Calculated properties

Ti2Sc6N7 [Fm-3m, no. 225] | DFT (r2SCAN) | density 4.44 g cm⁻³ | formation energy with respect to competing phases 98 meV/atom | cohesive energy 6.40 eV per atom | DOS at the Fermi level 0.22 per eV per atom
Pd3Rh3Ru12Li2 [P-6m2, no. 187] | DFT (r2SCAN) | density 11.31 g cm⁻³ | formation energy with respect to competing phases 25 meV/atom | cohesive energy 5.44 eV per atom | DOS at the Fermi level 0.74 per eV per atom
CuAsS2 [Pnma, no. 62] | r2SCAN+rVV10 | density 4.45 g cm⁻³ | formation energy with respect to competing phases 47 meV/atom | cohesive energy 3.57 eV per atom
CaMgO2 [R-3m] | DFT (r2SCAN) | density 3.48 g cm⁻³ | formation energy with respect to competing phases 93 meV/atom | cohesive energy 5.37 eV per atom
VZn2 [P63/mmc] | DFT (r2SCAN) | density 7.15 g cm⁻³ | formation energy with respect to competing phases 30 meV/atom | cohesive energy 2.61 eV per atom | DOS at the Fermi level 0.72 per eV per atom
Li2H [R-3m, no. 166] | r2SCAN+D3 | density 0.74 g cm⁻³ | formation energy with respect to competing phases 55 meV/atom | DOS at the Fermi level 0.16 per eV per atom
MnPo [P63/mmc, no. 194] | DFT (r2SCAN) | density 8.14 g cm⁻³ | formation energy with respect to competing phases -59 meV/atom | cohesive energy 2.99 eV per atom
SrHgO2 [R-3m] | r2SCAN+rVV10 | density 6.70 g cm⁻³ | formation energy with respect to competing phases -131 meV/atom | cohesive energy 3.97 eV per atom
BiNiO3 (bismuth nickelate) [Pnma, no. 62] | DFT (r2SCAN) | density 8.57 g cm⁻³ | formation energy with respect to competing phases 29 meV/atom | cohesive energy 4.24 eV per atom
Li3ScMo2Ir6 [P-3m1] | r2SCAN+rVV10 | density 14.05 g cm⁻³ | cohesive energy 5.90 eV per atom | DOS at the Fermi level 0.091 per eV per atom
NiPt3O4 [Fmmm] | r2SCAN+U | density 11.89 g cm⁻³ | formation energy with respect to competing phases 81 meV/atom | DOS at the Fermi level 0.26 per eV per atom
AlNb2TiB8 [P6/mmm, no. 191] | DFT (r2SCAN) | density 5.41 g cm⁻³ | formation energy with respect to competing phases 23 meV/atom | cohesive energy 6.56 eV per atom | DOS at the Fermi level 0.21 per eV per atom
MgBiY3Se3 [Pm-3m, no. 221] | DFT (PBEsol) | density 6.08 g cm⁻³ | formation energy with respect to competing phases 123 meV/atom | DOS at the Fermi level 0.38 per eV per atom
NiMg2O3 [P-3m1, no. 164] | DFT (r2SCAN) | density 4.67 g cm⁻³ | formation energy with respect to competing phases 20 meV/atom | cohesive energy 5.13 eV per atom
NiPdB2O6 [R-3, no. 148] | r2SCAN+U | density 5.22 g cm⁻³ | formation energy with respect to competing phases -20 meV/atom
AcP [P63/mmc] | DFT (r2SCAN) | density 6.79 g cm⁻³ | formation energy with respect to competing phases 36 meV/atom | cohesive energy 5.17 eV per atom
AlCa2LiSi2 [P21/m, no. 11] | DFT (r2SCAN) | density 2.26 g cm⁻³ | formation energy with respect to competing phases 17 meV/atom | cohesive energy 3.61 eV per atom | DOS at the Fermi level 0.10 per eV per atom
NbTiBiCaO6 [R3, no. 146] | DFT (r2SCAN) | density 6.66 g cm⁻³ | formation energy with respect to competing phases 272 meV/atom | cohesive energy 5.86 eV per atom | DOS at the Fermi level 0.26 per eV per atom
MoOs3Al2 [P-3m1] | r2SCAN+rVV10 | density 14.27 g cm⁻³ | formation energy with respect to competing phases 19 meV/atom | cohesive energy 6.87 eV per atom | DOS at the Fermi level 0.171 per eV per atom
In2TlSe4 [Fd-3m, no. 227] | DFT (r2SCAN) | density 6.14 g cm⁻³ | formation energy with respect to competing phases 85 meV/atom | cohesive energy 2.98 eV per atom | DOS at the Fermi level 0.26 per eV per atom
BeZn3Se4 [P-4m2, no. 115] | DFT (r2SCAN) | density 5.08 g cm⁻³ | formation energy with respect to competing phases 22 meV/atom | cohesive energy 3.14 eV per atom
InGeTaO6 [P42nm, no. 102] | DFT (r2SCAN) | density 7.64 g cm⁻³ | formation energy with respect to competing phases 61 meV/atom | cohesive energy 5.78 eV per atom
CdHgAsBr [Pmma, no. 51] | r2SCAN+rVV10 | density 6.38 g cm⁻³ | formation energy with respect to competing phases 27 meV/atom | cohesive energy 2.07 eV per atom
B6O [R-3m] | DFT (r2SCAN) | density 2.62 g cm⁻³ | formation energy with respect to competing phases -40 meV/atom | cohesive energy 6.43 eV per atom; vs observed: density 2.64 g/cm³ (B4C type, powder)